{"compound": "monoclinic CmI2Cl", "space_group": "C2/m", "method": "r²SCAN+rVV10", "electron density of states mass [m_e]": 21, "effective density of conduction states at 300 K [per cm³]": 2.4e+21, "distance to the next conduction band of its spin [eV]": 0.03, "hole mass [m_e]": 1.4, "hole mass within layers [m_e]": 1.8, "hole density of states mass [m_e]": 1.6}